At the DFT-LDA level, the InBiAsSb(11-20) surface (space group #160) (4.1 Å film) shows a calculated band gap of 0.00 eV.